DFT results

compound & symmetry & system & theory & remark & result & measured \\
\hline
Ag2NiSn & P4/nmm & (100) surface, 6.2 Å film & GGA-PBE & - & N(E) within ~0.2 eV of E$_F$ 0.522 states/eV per atom & - \\
fcc In (001) surface & - & film thickness 7.2 Å & GGA-PBE & - & surface energy 0.3 J/m^2 & In (phase not stated): mean surface energy 0.674 J/m² (high temperature, printed temperature unit doubtful) \\
Al2Ga2PAs3 & Amm2 & - & GGA-PBE & doubtful: it includes the strain energy of another functional's geometry & mixing energy relative to Ga$_4$PAs$_3$ and Al$_4$PAs$_3$ in the Amm2 structure 2.084 meV per atom & - \\
TaSiC$_2$ & P6$_3$mc & - & GGA-PBE & - & N(E) within ~0.2 eV of E$_F$ 0.344 states/eV per atom; Hill shear modulus 102.5 GPa; Young's modulus E in the Hill approximation 262.1 GPa; elastic stiffness coefficient c$_{11}$ 381.6 GPa; elastic stiffness coefficient c$_{12}$ 111.1 GPa; elastic stiffness coefficient c$_{13}$ 113.7 GPa & - \\
In$_5$AlP$_3$As$_3$ & Cm & - & B3LYP & - & calculated band gap 1.4 eV & - \\
TiNiO$_2$Br$_2$ & Pmm2 & - & rev-vdW-DF2 & - & mean atomic volume 18 Å³/atom & - \\
MoTi$_2$Si$_6$ (001) surface & C222 & film thickness 19.6 Å & DFT-LDA & - & N(E) within ~0.2 eV of E$_F$ 0.496 states/eV per atom & - \\
GaCrS$_2$Br$_2$ & Pmm2 & 2D slab, 1 layer thick & rev-vdW-DF2 & - & total magnetic moment per atom 0.5 μ_B/atom & - \\